{"compound": "BaGeLi2Te4", "space_group": "I-42m", "method": "r2SCAN with independent particles and HSE06's gap, at long wavelengths", "long-wave birefringence by independent particles": 0.058, "long-wave refractive index by independent particles": 2.57}